formula & space group & case & method & remark & result \\
\hline
WN$_2$ & P6$_4$22, #181 & (10$\bar{1}$1) face, 11.9 Å thick film & HSE06 hybrid DFT & - & calculated VBM–CBM gap 0.6 eV \\
Hf2Ta2NbC5 & I4/mmm & neutral Nb vacancy, 50-atom cell, from the pure elements & MS-PBEl & doubtful: it includes the strain energy of another functional's geometry & formation enthalpy 5.5 eV \\
CdSn$_7$O$_8$ & Pmm2, #25 & two-dimensional (2D) nanosheet, 2-layer stack & r²SCAN+rVV10 & doubtful & valence band maximum below the vacuum level 4.8 eV \\
BaScCuTe$_3$ & Cmcm, #63 & neutral interstitial hydrogen, 36-atom simulation cell & r2SCAN meta-GGA & - & calculated widest gap in the density of states around E$_F$ 0.556 eV; calculated E$_{LUMO}$ − E$_{HOMO}$ 0.000 eV \\
In5As2P2Sb & P1 & - & MACE-MPA-0 (machine-learned potential) & - & bulk modulus B 55 GPa \\
MnNiSe$_2$ & P$\bar{3}$m1, #164 & (10$\bar{1}$0) face, 6.3 Å thick film & DFT (PBEsol) & - & net magnetic moment μ 0.8 μ_B/atom \\
Cs4RbKSb2 & P-6m2 & neutral missing Sb atom (next to 8 Cs and 3 Rb), 32 atoms per supercell, pure elements as reference & r2SCAN meta-GGA & - & formation enthalpy 2.9 eV \\
Zr2NiGe2 & C2/m & Cu substituting for Ni, 1 in 6 & HSE06 hybrid DFT & - & N(E) within ~0.4 eV of E$_F$ 0.385 states/eV per atom \\
BaNi$_2$Si & P6$_3$/mmc, #194 & neutral nickel-site vacancy, 32-atom simulation cell & r2SCAN meta-GGA & - & average outward movement of the atoms coordinating the defect site 0.005 Å; largest displacement magnitude among host-lattice atoms 0.170 Å \\
Cs2RbI3 & Immm & (100) surface, 5.3 Å film & DFT (PBEsol) & - & electron affinity χ 1.6 eV \\
Ga$_2$S$_3$ & Cm, #8 & zinc substitutional on gallium (site 4 of 4), on 1 of 12 sublattice sites & r2SCAN meta-GGA & - & a-axis lattice constant 16.32 Å; length of lattice vector b 3.628 Å; c-axis lattice parameter 9.053 Å; mean dopant-site bond length (CN = 4) 2.328 Å; change in average atomic volume 0.311 % \\
MoVS3Se & Pmm2 & - & r²SCAN+D3(BJ) & - & a-axis lattice constant 3.202 Å; length of lattice vector b 12.20 Å; c-axis lattice parameter 5.556 Å \\
cubic perovskite BaNbO3 & Pm-3m & Cs substituting for Ba, 1 in 8 & r2SCAN meta-GGA & - & a-axis lattice constant 4.101 Å; mean dopant-site bond length (CN = 12) 2.964 Å; change in average atomic volume 0.066 % \\
Na2Li3SbO5 & Cm & - & HSE06 hybrid DFT & - & formation energy -1.7 eV per atom \\
Pd$_3$Ni$_2$ & C2/c, #15 & (110) face, 8.2 Å thick film & r2SCAN meta-GGA & - & calculated VBM–CBM gap 0.0 eV \\
RhPtGa4 & P4/mmm & Zn substituting for Ga, 1 in 16 & r2SCAN meta-GGA & - & N(E) within ~0.4 eV of E$_F$ 0.415 states/eV per atom \\